Calculated properties

| formula | system | functional | remark | electronic energy of the triplet relative to the quintet [eV] |
|---|---|---|---|---|
| gaseous Ru(Me-amd)⁻ | quintet, anion of: (N,N'-dimethylacetamidinato)ruthenium | PBE0-D3(BJ)//ωB97X-D3(BJ) | the triplet is spin-contaminated, so the true gap may differ much | 0.30 |
| gaseous FeCl(CO)3⁺ | quintet, cation of: tricarbonylchloroiron | B2GP-PLYP-D3(BJ)//ωB97X-D3(BJ) | - | 0.54 |
| gaseous MoMe3⁻ | quintet, anion of: trimethylmolybdenum | PBE0-D3(BJ)//ωB97X-D3(BJ) | the triplet is spin-contaminated, so the true gap may differ much; a ground state's spin is unsure | 0.06 |
| gaseous OsCl⁻ | quintet, anion of: osmium monochloride | PBE0-D3(BJ)//ωB97X-D3(BJ) | the triplet is spin-contaminated, so the true gap may differ much | 0.66 |
| gaseous Ru(NH2)⁺ | quintet, cation of: amidoruthenium | PBE0-D3(BJ)//ωB97X-D3(BJ) | - | 0.39 |
| gaseous ReF2⁺ | quintet, cation of: rhenium difluoride | B2GP-PLYP-D3(BJ)//ωB97X-D3(BJ) | - | 0.52 |
| gaseous WBr2 | name: tungsten dibromide | PBE0-D3(BJ)//ωB97X-D3(BJ) | - | 0.57 |
| gaseous Co(NH2)2⁺ | quintet, cation of: diamidocobalt | r²SCAN-D4//ωB97X-D3(BJ) | the triplet is spin-contaminated, so the true gap may differ much | 0.29 |
| gaseous CoOF | name: fluorooxocobalt | r²SCAN-D4//ωB97X-D3(BJ) | the triplet is spin-contaminated, so the true gap may differ much | 0.91 |
| gaseous FeCp(CO)⁺ | quintet, cation of: carbonyl(cyclopentadienyl)iron | r²SCAN-D4//ωB97X-D3(BJ) | a ground state's spin is unsure | -0.03 |
| gaseous WH2Cl⁻ | quintet, anion of: chlorodihydridotungsten | r²SCAN-D4//ωB97X-D3(BJ) | - | 0.53 |
| gaseous MoCp(CO)⁻ | quintet, anion of: carbonyl(cyclopentadienyl)molybdenum | r²SCAN-D4//ωB97X-D3(BJ) | a ground state's spin is unsure | 0.03 |
| gaseous CoI2⁺ | quintet, cation of: cobalt diiodide | B2GP-PLYP-D3(BJ)//ωB97X-D3(BJ) | the triplet is spin-contaminated, so the true gap may differ much; a ground state's spin is unsure | 0.54 |
| gaseous RuH2Cl⁺ | quintet, rearranged, cation of: chlorodihydridoruthenium | B2GP-PLYP-D3(BJ)//ωB97X-D3(BJ) | a ground state's spin is unsure | 0.28 |
| gaseous FeOF⁺ | quintet, cation of: fluorooxoiron | PBE0-D3(BJ)//ωB97X-D3(BJ) | the triplet is spin-contaminated, so the true gap may differ much; a ground state's spin is unsure | 0.30 |
| gaseous V(NEtMe)2⁻ | quintet, anion of: bis(ethylmethylamido)vanadium | r²SCAN-D4//ωB97X-D3(BJ) | the triplet is spin-contaminated, so the true gap may differ much | 0.42 |
| gaseous VMe2⁻ | quintet, anion of: dimethylvanadium | ωB97M-V//ωB97X-D3(BJ) | the triplet is spin-contaminated, so the true gap may differ much | 0.16 |
| gaseous RuOF⁻ | quintet, anion of: fluorooxoruthenium | B2GP-PLYP-D3(BJ)//ωB97X-D3(BJ) | a ground state's spin is unsure | 0.12 |
| gaseous Fe(iPr-amd)⁻ | quintet, anion of: (N,N'-diisopropylacetamidinato)iron | ωB97M-V//ωB97X-D3(BJ) | the triplet is spin-contaminated, so the true gap may differ much | 0.58 |
| gaseous OsS | name: osmium monosulfide | ωB97M-V//ωB97X-D3(BJ) | the triplet is spin-contaminated, so the true gap may differ much | 0.47 |
| gaseous W(NO)⁺ | quintet, cation of: nitrosyltungsten | ωB97M-V//ωB97X-D3(BJ) | the triplet is spin-contaminated, so the true gap may differ much; a ground state's spin is unsure | 0.17 |
| gaseous CoO(OH) | name: hydroxooxocobalt | PBE0-D3(BJ)//ωB97X-D3(BJ) | the triplet is spin-contaminated, so the true gap may differ much | 0.57 |
| gaseous CoCl2(NMe3)⁺ | quintet, in loosely held pieces, cation of: dichloro(trimethylamine)cobalt | PBE0-D3(BJ)//ωB97X-D3(BJ) | the triplet is spin-contaminated, so the true gap may differ much; a ground state's spin is unsure | 0.33 |
| gaseous MoF(OH) | name: fluoro(hydroxo)molybdenum | PBE0-D3(BJ)//ωB97X-D3(BJ) | - | 0.75 |
| gaseous Fe(acac)⁻ | quintet, anion of: (acetylacetonato)iron | B2GP-PLYP-D3(BJ)//ωB97X-D3(BJ) | the triplet is spin-contaminated, so the true gap may differ much | 0.36 |
| gaseous MoCl(PMe3)2⁺ | quintet, cation of: chlorobis(trimethylphosphine)molybdenum | r²SCAN-D4//ωB97X-D3(BJ) | - | 0.41 |
| gaseous FeBr(CO)3⁺ | quintet, cation of: bromotricarbonyliron | B2GP-PLYP-D3(BJ)//ωB97X-D3(BJ) | - | 0.42 |
| gaseous CoCl2(AsH3)⁺ | quintet, cation of: (arsine)dichlorocobalt | ωB97M-V//ωB97X-D3(BJ) | the triplet is spin-contaminated, so the true gap may differ much; a ground state's spin is unsure | -0.03 |
| gaseous Cr(acac)3⁻ | quintet, anion of: tris(acetylacetonato)chromium | PBE0-D3(BJ)//ωB97X-D3(BJ) | the triplet is spin-contaminated, so the true gap may differ much; a ground state's spin is unsure | -0.14 |
| gaseous CoS2⁻ | quintet, anion of: cobalt disulfide | ωB97M-V//ωB97X-D3(BJ) | the triplet is spin-contaminated, so the true gap may differ much; a ground state's spin is unsure | -0.01 |
| gaseous MoCl2(PMe3)2 | name: dichlorobis(trimethylphosphine)molybdenum | PBE0-D3(BJ)//ωB97X-D3(BJ) | a ground state's spin is unsure | 0.03 |
| gaseous MoCl2(OMe)⁻ | quintet, anion of: dichloro(methoxo)molybdenum | B2GP-PLYP-D3(BJ)//ωB97X-D3(BJ) | - | 0.45 |